Calculated properties

PET-MAD-S 1.6 (machine-learned potential) predicts that MgGeN$_{2}$ (space group R3m) (+1% strain along [0001], no Poisson relaxation) (remark: without LO-TO splitting) has a highest Γ-point phonon frequency of 841 cm⁻¹.